4H-SnS2 (P63mc), +4.5% biaxial strain in the (0001) plane, other dimensions held
functional: DD-RSH-CAM
computed lowest direct bandgap: 2.160 eV
lab value: unstrained SnS2 (CdI2 type (C6), P-3m1): smallest direct gap 2.88 eV (direct transition, optical absorption)